Crystal, Symmetry, Method, Magnetic moment [Bohr magnetons per atom]
MnFeRhGe, No. 216, PBEsol+SOC, 1.01